compound; symmetry; system; method; remark; result
TiWP2; No. 164; -; r2SCAN meta-GGA; -; "unit-cell edge length a 3.235 Å; unit-cell parameter c 6.499 Å"
(001)-oriented CdHfF6 surface; No. 225; 8.4 Å slab; HSE06 hybrid DFT; -; theoretical bandgap 7.49 eV
Mo4Cr; I4/m; neutral Mo vacancy, 25-atom cell; r2SCAN meta-GGA; -; "average displacement of first-nearest-neighbor atoms away from the defect site -0.018 Å; maximum displacement of a host atom from its unrelaxed position 0.058 Å"
HfSe; No. 109; Ti substitutional on Hf, 1/18 substitution; r2SCAN meta-GGA; -; energy of substitution 0.09 eV
A15 Mo3Ir; -; Li substitutional on Ir, 1/8 substitution; r²SCAN+SOC; doubtful: it includes the strain energy of another functional's geometry; energy of substitution 1.62 eV
SrCO3; No. 11; -; r²SCAN-L; -; theoretical Eg (direct) 4.902 eV
MgZrSn; -; (001) film, about 8 Å thick (on the ordered crystal's own axes), with Ge for the outermost Sn; DFT (PBEsol); -; "average distance from each atom to its closest neighbor 2.898 Å; thickness between the outermost atoms 5.016 Å; nearest-neighbour separation between a substitutional atom and the host film 2.899 Å"
(11-20)-oriented Hf2ZrC2N surface; No. 156; 8.1 Å slab; DFT-LDA; doubtful: it includes the strain energy of another functional's geometry; surface energy per unit area 3.81 J/m2